crystal  space group  method  superconducting Tc (mu* = 0.10) [K]  superconducting Tc (mu* = 0.16) [K]
Zr₂NiP₂  P6₃/mmc  r²SCAN  0.00  0.00